Simulation summary

r2SCAN gives layered hexagonal (held flat) GaN with As on 8.33% of the anion sites (Ga48N44As4 supercell, zero stress) (remark: not checked against measurements) an energy relative to the wurtzite phase of 533.9 meV per formula unit. HISS gives an O vacancy near the interface of SiO2 on Si0.75Ge0.25(001) strained to Si (0.1 Å into the amorphous SiO2 from interface 1, total charge 0, reaction: Si-Si + HF → Si-F + H-Si) (remark: one path at one site in one model; not checked against measurements) an energy of the initial state relative to the neutral site alone and HF in the gas of 0.02 eV, an energy of the transition state relative to the neutral site alone and HF in the gas of 1.86 eV and an energy of the final state relative to the neutral site alone and HF in the gas of -1.46 eV.